[r²SCAN] (0 1 1) triclinic K4ZnSeS2 surface (P-1, no. 2): γ_surf = 0.23 J/m^2